- Sn₃Se₄Te₂ in P3̄m1, -0.8% [112̄0] uniaxial strain: rVV10 calculated energy band gap 0.00 eV
- ZnGeSb in P3̄m1: DFT-LDA enthalpy of formation 0.14 eV/atom
- magnesium gallium selenide in Fd3̄m, keeping the MgSc₂Se₄ lattice: HSE ⟨d_NN⟩ 2.658 Å, average of the 6 shortest interatomic distances from the Ga site 2.664 Å
- Co₃Rh in Pm3̄m: HSE mean atomic volume 12.2 A^3/atom